Calculated properties

* trigonal Ti₆Al₂O (P-3m1), at p = 6 GPa: r²SCAN unit cell dimension a 5.706 angstrom, unit-cell edge length c 4.615 angstrom, crystal density 4.558 g/cm3, average distance from each atom to its closest neighbor 2.235 angstrom, shortest Ti–neighbor distance in the first coordination shell 2.077 angstrom, maximum first-shell bond length around titanium 2.077 angstrom
* TiMo3Se2Te6 (P3m1): rev-vdW-DF2 formation energy -0.44 eV/atom
* tetragonal PtAg₃ (I4/mmm): HSE06 bulk modulus B 122 GPa
* tetragonal NbCo₄Ti₅ (P4/mmm), at the lattice parameters of NbCo₄Al₅: r²SCAN magnetization M 0.35 μB per atom
* tetragonal Ba₂VInAl₂S₈ (P-42m): PET-OMat-S (machine-learned potential) modulus of rigidity (Hill average) 15.84 GPa, Young's modulus (Voigt–Reuss–Hill average) 40.22 GPa, elastic stiffness constant C11 50.49 GPa, elastic stiffness constant C12 14.81 GPa, elastic stiffness constant C13 14.20 GPa, elastic stiffness constant C33 79.01 GPa
* B₂O₃-I, -3% uniaxial strain parallel to [0001]: GLLB-SC (remark: doubtful) harmonic average of the effective mass of holes over crystal directions 4.176 mₑ
* monoclinic Fe₂Pt₄SeS₃ (Cm): r²SCAN crystal density 11.67 g/cm3, average distance from each atom to its closest neighbor 2.230 angstrom, unit cell dimension a 11.65 angstrom, lattice constant b 5.177 angstrom, unit-cell edge length c 5.784 angstrom, lattice parameter β (conventional cell) 119.4 deg
* orthorhombic CuRhAl₄ (Cmmm): r²SCAN density of electronic states g(E) within roughly 0.2 eV on either side of the Fermi level 0.116 states/eV per atom
* TaRuCo2 (P4/mmm), -1.2% uniaxial strain along [100]: BEEF-vdW softest optical mode frequency at q = 0 (negative if unstable) 135.9 1/cm
* cubic YAgCuIn (F-43m): vdW-DF3-opt1 elastic stiffness constant C44 41.55 GPa, VRH Poisson's ratio 0.350, polycrystalline longitudinal sound velocity 4.054 km/s, aggregate shear-wave velocity VS 1.945 km/s, θD from the mean sound velocity 243.6 K
* rhombohedral FeCo₅Pd (R3m), -2.4% [11-20] uniaxial strain, lateral dimensions fixed: EAM (force field) ΔE vs. the undeformed cell 6.063 meV per atom, stress along the uniaxial loading direction (positive for tension) -7.118 GPa
* orthorhombic CoNi (Pmma): LDA density of electronic states g(E) within roughly 0.2 eV on either side of the Fermi level 1.060 states/eV per atom, mean Fermi velocity ⟨vF⟩ 2.584 10⁵ m/s, spin polarisation near the Fermi level -71.66 %, highest spin moment of any atom 1.654 μ_B, magnetocrystalline anisotropy energy (MAE, easy axis positive) -0.001 meV per atom, uniaxial magnetocrystalline anisotropy constant Ku (positive for easy axis) -0.011 MJ/m³ [experimental value: Co0.5Ni0.5 (alloy, Fm-3m): magnetic anisotropy constant -0.0108 MJ/m³ (293 K, K1; composition in %); CoNi (Fm-3m): ordered moment 1.8 μB (for Co, neutron diffraction)]